Simulation summary

formula & case & functional & remark & ⁶⁷Zn quadrupole coupling constant (C_Q) [MHz] \\
\hline
melt-quenched amorphous InGaZnO$_{4}$ (quench rate 3 K/ps) & Zn atom (bonded to 5 O at 2.03 to 2.18 Å), undefected host, quenched structure no. 8 & r²SCAN with semicore states & such values missed their lab check; a learned potential made the glass & 23.4 \\